{"formula": "RhBiSe (001)", "sg": "P213", "case": "12.6 Å film", "xc": "hybrid DFT (HSE06)", "theoretical band-gap energy [eV]": 0.47}
{"formula": "AlSiP3 (001)", "sg": "Pnma", "case": "12.1 Å film", "xc": "r²SCAN+D3(BJ)", "theoretical band-gap energy [eV]": 0.67}
{"formula": "La2I5", "sg": "P21/m", "case": "(110) surface, 7.7 Å film", "xc": "DFT-PBEsol", "theoretical band-gap energy [eV]": 0.58}
{"formula": "Ti2Mo2Rh (110)", "sg": "I4/mmm", "case": "8.8 Å film", "xc": "DFT-PBEsol", "theoretical band-gap energy [eV]": 0.00}
{"formula": "ordered InSe0.5S0.5 (110)", "sg": "Pmn21", "case": "7.6 Å film", "xc": "hybrid DFT (HSE06)", "theoretical band-gap energy [eV]": 1.45}
{"formula": "Co3CuNi4", "sg": "P2/m", "xc": "hybrid DFT (HSE06)", "theoretical band-gap energy [eV]": 0.00}
{"formula": "CuAuO2 (10-10)", "sg": "P63/mmc", "case": "10.3 Å film", "xc": "hybrid DFT (HSE06)", "theoretical band-gap energy [eV]": 0.00}
{"formula": "In5AlAs3Sb3", "sg": "Amm2", "case": "(010) surface, 8.6 Å film", "xc": "DFT (r2SCAN)", "theoretical band-gap energy [eV]": 0.00}
{"formula": "Zr4GaPN2 (11-20)", "sg": "P-6m2", "case": "8.3 Å film", "xc": "DFT (r2SCAN)", "theoretical band-gap energy [eV]": 0.00}
{"formula": "Ag4SiGeSe2Te4", "sg": "Cm", "xc": "GW (G0W0 from r²SCAN)", "theoretical band-gap energy [eV]": 0.76}
{"formula": "Pb2CdSeTe2", "sg": "P3m1", "case": "(11-20) surface, 10.9 Å film", "xc": "MS1", "theoretical band-gap energy [eV]": 1.15}
{"formula": "In5AlP6", "sg": "R3", "xc": "r²SCANh", "theoretical band-gap energy [eV]": 2.03}
{"formula": "Cs2TlVSe4 (100)", "sg": "I-42m", "case": "4.2 Å film", "xc": "r²SCAN+D3(BJ)", "theoretical band-gap energy [eV]": 1.90}
{"formula": "BaNiO2 (100)", "sg": "Cmcm", "case": "8.4 Å film", "xc": "hybrid DFT (HSE06)", "theoretical band-gap energy [eV]": 1.39}
{"formula": "Ba3PbV2O8", "sg": "Amm2", "xc": "hybrid DFT (HSE06)", "remark": "doubtful: the cells may differ in a second way, such as a distortion that only some of them made, so their differences needn't come from the stated change", "theoretical band-gap energy [eV]": 2.28}
{"formula": "Y3Rh2Sn (101)", "sg": "P4/mmm", "case": "9.7 Å film", "xc": "hybrid DFT (HSE06)", "theoretical band-gap energy [eV]": 0.00}